SnCd2GeN4 [I-42m] by r2SCAN => formation energy from the elements 0.08 eV per atom